Computed values

We ran r2SCAN+U+rVV10 on Rb2MoIBr5 (space group I4mm) and found that its electron effective mass mn* (density of states) is 2.2 m0, its conduction band effective density of states Nc at 300 K is 8e+19 cm^-3, its ΔE to next CB (same spin) is 1.30 eV, its effective mass of a hole (m*h) is 1.4 m0, its mh* (DOS) is 2.8 m0 and its effective density of states at the valence band edge at 300 K is 1.2e+20 cm^-3. When BaRh2Sn3 (space group Cmcm) is calculated with r2SCAN, the unscreened Drude plasma frequency ħω_p is 3.21 eV, the lowest unscreened intraband plasma energy over electric-field directions is 2.71 eV, the lowest-energy plasmon is 12.36 eV, the solar absorptance αs (opaque) is 47 %, the luminous transmittance of a 10 nm thick film is 34 % and the hyperbolic window width is 0.00 eV.